Computed values

When one impact of a neutral 15 eV He atom on pristine W(100) (normal impact, aim point at in-plane distances of 1.29 and 1.64 Å from two outermost-layer W atoms, sample at 0 K, depths referenced to the topmost host atom, negative outward) is calculated with r2SCAN molecular dynamics (remark: one trajectory, not a mean), the instantaneous depth of the bombarding particle 0.5 fs into the trajectory is -3.27 angstrom, the instantaneous depth of the bombarding particle 2.9 fs into the trajectory is -2.62 angstrom, the instantaneous depth of the bombarding particle 5.4 fs into the trajectory is -1.97 angstrom, the instantaneous depth of the bombarding particle 7.8 fs into the trajectory is -1.32 angstrom, the instantaneous depth of the bombarding particle 10.5 fs into the trajectory is -0.68 angstrom and the instantaneous depth of the bombarding particle 13.7 fs into the trajectory is -0.07 angstrom.